DFT results

orthorhombic As2 S1 Sc3 (space group #71), at 15 gigapascals by HSE => DOS near EF (about ±0.2 eV) 0.200 states/eV per atom